Calculated properties

* orthorhombic FePt₅ [Cmmm, No. 65]: HISS mean density of states in a window of roughly ±0.2 eV centred on EF 0.305 states/eV per atom, spin polarisation near the Fermi level -26.10 %, highest spin magnetic moment among all atomic sites 3.840 μ_B
* HfTaNi4Si4 [Cmmm], at 15 GPa: r2SCAN meta-GGA unit-cell parameter a 5.023 Å, b-axis lattice constant 9.648 Å, lattice parameter c 5.019 Å, mass density 9.646 g/cm3, average nearest-neighbor distance 2.306 Å, shortest Ta–X distance (X in the first shell) 2.748 Å
* Cd2Hg2SSe3 [P3m1]: r2SCAN meta-GGA frequency of the lowest Γ-point optical mode (negative values denote imaginary frequencies) 19.93 cm^-1
* tetragonal ordered Cd₀.₂₅Zn₀.₇₅Se [P4̄m2, No. 115], +1.5% biaxial strain in the (110) plane: CHGNet 0.3.0 (machine-learned potential) V/N 25 Å3/atom
* tetragonal LaCo₂B₂ [I4/mmm, No. 139], at 12 GPa: GGA-PBEsol mean density of states in a window of roughly ±0.2 eV centred on EF 0.408 states/eV per atom, Drude plasma energy ħω_p averaged over directions 4.274 eV, free-carrier plasma energy in the ab plane 3.696 eV, unscreened plasma frequency along c 5.241 eV, ρ × λ (directional average) 12.30 10⁻¹⁶ Ω m², in-plane ρλ product 15.91 10⁻¹⁶ Ω m²
* tetragonal ordered In₀.₄Al₀.₆Sb [I4̄m2, No. 119], at 1 GPa: r2SCAN+D3(BJ) calculated lowest direct bandgap 1.245 eV
* MnO [P63mc], on the lattice of CdO: SCAN net magnetization 2.5 Bohr magnetons per atom
* tetragonal MoRh₂Al [P4/mmm, No. 123]: r2SCAN meta-GGA (remark: doubtful: the average over energy may be far from the value at the Fermi level itself, and can even change the other way) mean density of states in a window of roughly ±0.2 eV centred on EF 0.337 states/eV per atom, Fermi velocity averaged over the Fermi surface 5.732 10⁵ m/s